Computed values

Formula; System; Method; Remark; Energy (enthalpy) relative to AbC AcB stacking [meV per unit cell]; Interlayer spacing between the facing atomic planes [Å]; Electrostatic potential step (vacuum above minus below) [mV]
antiparallel bilayer of SnS2 with its upper layer shifted 5/12 of the cell's long diagonal from AbC CbA stacking; under a vertical pressure of 1 GPa, sites lettered from the bottom, anions in capitals, AbC AcB is at 1/3; r2SCAN+rVV10; not checked against measurements; 14.46; 2.966; 9.8